Simulation summary

crystal	space group	case	functional	calculated widest gap in the density of states around E<sub>F</sub> [eV]	calculated electronic gap between occupied and empty levels [eV]
ordered Cs<sub>0.5</sub>Rb<sub>0.5</sub>O<sub>3</sub>Cl	R3m	neutral vacancy on the chlorine sublattice (site 2 of 2), 30-atom supercell	DFT (PBE)	2.562	1.157
InBP<sub>2</sub>	P-4m2	-	HSE06@PBE	0.775	0.775